Computed values

Compound, System, Theory, Remark, Result
gaseous AlF(OH)⁻, "singlet, anion of: fluoro(hydroxo)aluminium", ωB97X-D3(BJ), -, aluminum–fluorine distance 1.730 Å; aluminum–oxygen distance 1.786 Å; fluorine–aluminum–oxygen angle 101 degrees
Sn at the Σ13 (510) symmetric tilt grain boundary about [001] in bcc Mo, areal solute density 1/0.76 nm⁻², GGA-PBEsol, only its sign in r2SCAN was checked against measurements, "change in Griffith work of interfacial separation per solute atom (Rice-Wang, negative if embrittling), solute at the energetically preferred site on either fracture surface -1.68 eV"
amorphous InGaZnO4 cooled from the melt at 270 K/ps, "O atom (of a hydroxyl; neighbours Ga at 1.89 Å (which has 4 O), Zn at 2.00 Å (4 O), In at 2.48 Å (6 O); H at 1.017 Å; 1.02 Å from the defect) at interstitial H (charge +1; as a hydroxyl; nearest metals Zn at 2.4 Å, In at 2.6 Å, Ga at 2.6 Å, In at 2.8 Å and In at 2.9 Å)", r2SCAN ΔSCF, "a learned potential made the glass; without the cell's charged background, about 0.2 eV higher per unit of positive charge", ΔEB(O 1s) with respect to the pristine-film O average 1.35 eV
the aqueous reaction NH2OH + Si(OH)2(SiH3)2 → Si(OH)2(ONH2)(SiH3) + SiH4, "undissociated molecules at 1 mol/L in pure water, no explicit solvent", r2SCAN-D4/SMD//B3LYP-D4, checked against only a few measurements, G(products) − G(reactants) at 25 °C -110.1 kJ/mol